Computed values

Formula & Symmetry & Method & Calculated energy band gap [eV] \\
\hline
Sr6SiGeO2 & Imm2 & HSE06 & 0.59 \\
In2Al3GaAs4P2 & Cm & LDA & 0.59 \\